First-principles data

Task: estimate the r²SCAN+rVV10 result for 2D In$_{2}$Se$_{3}$ (monolayer, structure type α-In$_{2}$Se$_{3}$) (uniform polarization reversal at fixed lattice, starting with the fourfold metal below and sixfold above, s is the path length over all atoms) (remark: not checked against measurements).
Answer: energy relative to the start at s = 1.99 Å 22.7 meV per 5-atom cell, energy relative to the start at s = 2.31 Å 13.0 meV per 5-atom cell and energy relative to the start at s = 2.55 Å 11.8 meV per 5-atom cell